Formula	Space group	Case	Method	Remark	Result
Y$_3$Rh$_2$Si$_3$ (yttrium rhodium silicide)	Cmcm, #63	isolated P solute atom	r2SCAN	it replaces Si	heat of solution at saturation 0.70 eV; change of volume -3.1 Å³ per solute atom
rock-salt TiN	-	isolated W solute atom	r2SCAN	it replaces Ti	heat of solution at saturation 0.89 eV; change of volume 1.1 Å³ per solute atom
Y7Rh3	P63mc	dilute Cu solute	r2SCAN	it replaces Rh	heat of solution at saturation 0.31 eV; change of volume 1.7 Å³ per solute atom
Cr$_3$Ge (chromium germanide)	Pm-3n, #223	isolated Ga solute atom	r2SCAN	it replaces Ge	heat of solution at saturation 0.37 eV; change of volume 3.4 Å³ per solute atom
ScB$_{12}$ (scandium boride)	Fm-3m, #225	isolated Al solute atom	r2SCAN	it replaces Sc	heat of solution at saturation 2.81 eV; change of volume -0.9 Å³ per solute atom
W-Ru compound WRu$_7$	P-6m2, #187	isolated Mo solute atom	r2SCAN	it replaces W	heat of solution at saturation -0.01 eV; change of volume -0.4 Å³ per solute atom
Heusler Co$_2$MnSi	-	isolated Ti solute atom	r2SCAN	it replaces Mn	heat of solution at saturation -0.05 eV; change of volume 3.4 Å³ per solute atom; solute moment -0.3 μB
TaNiB$_2$ (tantalum nickel boride)	Pnma, #62	isolated Al solute atom	r2SCAN	it replaces Ta	heat of solution at saturation 1.43 eV; change of volume -1.6 Å³ per solute atom
Ca-Au-In compound CaAuIn$_2$	Cmcm, #63	isolated Cu solute atom	r2SCAN	it replaces Au	heat of solution at saturation 0.20 eV; change of volume -5.0 Å³ per solute atom
AlTi$_4$N$_3$ (aluminum titanium nitride)	P6$_3$/mmc, #194	isolated Cu solute atom	r2SCAN	it replaces Al	heat of solution at saturation 0.65 eV; change of volume -1.0 Å³ per solute atom
ordered Hf$_{0.25}$Ti$_{0.75}$N	Pm-3m, #221	dilute B-on-N substitution	r2SCAN	-	heat of solution at saturation 0.38 eV; change of volume 3.1 Å³ per solute atom
epsilon-TaN	P-62m, #189	dilute Zr-on-Ta substitution	r2SCAN	-	heat of solution at saturation -0.18 eV; change of volume 2.9 Å³ per solute atom
CrB-type ZrSi	-	isolated Co solute atom	r2SCAN	it replaces Si	heat of solution at saturation 0.59 eV; change of volume 0.7 Å³ per solute atom; solute moment 1.3 μB
tau-Ta$_2$Ni$_{21}$B$_6$	-	isolated Cu solute atom	r2SCAN	it replaces Ni	heat of solution at saturation -0.02 eV; change of volume 1.0 Å³ per solute atom
WC-type MoP	-	isolated Sb solute atom	r2SCAN	it replaces P	heat of solution at saturation 1.58 eV; change of volume 10.7 Å³ per solute atom
BaNb$_7$O$_9$ (barium niobium oxide)	P4/mmm, #123	isolated Si solute atom	r2SCAN	it replaces Nb	heat of solution at saturation 3.95 eV; change of volume -1.6 Å³ per solute atom
orthorhombic NiGe	Pnma	dilute Cr solute	r2SCAN	it replaces Ni	heat of solution at saturation 0.66 eV; change of volume 4.5 Å³ per solute atom; solute moment 2.5 μB
C54 TiSi$_2$	Fddd, #70	isolated Cr solute atom	r2SCAN	it replaces Ti	heat of solution at saturation 0.51 eV; change of volume -7.0 Å³ per solute atom; solute moment 1.0 μB
V$_8$C$_7$ (vanadium carbide)	P4$_3$32, #212	isolated Cu solute atom	r2SCAN	it replaces V	heat of solution at saturation 2.67 eV; change of volume 0.3 Å³ per solute atom
L12 Ni$_3$Si	-	isolated Ba solute atom	r2SCAN	it replaces Si	heat of solution at saturation 4.76 eV; change of volume 18.1 Å³ per solute atom
WC-type MoN	P-6m2, #187	isolated Pt solute atom	r2SCAN	it replaces Mo	heat of solution at saturation 3.43 eV; change of volume 4.1 Å³ per solute atom
SrMo6S8	R-3	dilute Au solute	r2SCAN	it replaces S	heat of solution at saturation 0.99 eV; change of volume 1.6 Å³ per solute atom
Co3NiSi8	Pm-3m	dilute In solute	r2SCAN	it replaces Si	heat of solution at saturation 1.69 eV; change of volume 10.6 Å³ per solute atom; strongest binding with a neighbouring vacancy 0.87 eV
tetragonal perovskite SrRuO$_3$	I4/mcm, #140	isolated Ga solute atom	r2SCAN	it replaces Ru	heat of solution at saturation -0.02 eV; change of volume -2.8 Å³ per solute atom
HfCoSi (hafnium cobalt silicide)	Pnma, #62	isolated Ga solute atom	r2SCAN	it replaces Si	heat of solution at saturation 0.21 eV; change of volume 2.7 Å³ per solute atom
Ti$_4$ON$_3$	Pm-3m, #221	isolated Al solute atom	r2SCAN	it replaces Ti	heat of solution at saturation 1.64 eV; change of volume -2.0 Å³ per solute atom
C54 TiGe$_2$	Fddd, #70	isolated S solute atom	r2SCAN	it replaces Ge	heat of solution at saturation 1.59 eV; change of volume -1.9 Å³ per solute atom
Co$_7$NiSi$_{16}$ (cobalt nickel silicide)	Fm-3m, #225	isolated In solute atom	r2SCAN	it replaces Si	heat of solution at saturation 1.72 eV; change of volume 10.6 Å³ per solute atom
CaBe2Ge2-type SrPd$_2$Sb$_2$	-	isolated Mg solute atom	r2SCAN	it replaces Sb	heat of solution at saturation 0.03 eV; change of volume -6.4 Å³ per solute atom
η2-CuAl	-	isolated Mg solute atom	r2SCAN	it replaces Al	heat of solution at saturation 0.29 eV; change of volume 3.7 Å³ per solute atom
NiRhP (nickel rhodium phosphide)	P4/nmm, #129	isolated Al solute atom	r2SCAN	it replaces P	heat of solution at saturation 0.65 eV; change of volume 2.6 Å³ per solute atom
Cr$_3$B$_4$ (chromium boride)	Immm, #71	isolated Pt solute atom	r2SCAN	it replaces Cr	heat of solution at saturation 1.12 eV; change of volume 5.5 Å³ per solute atom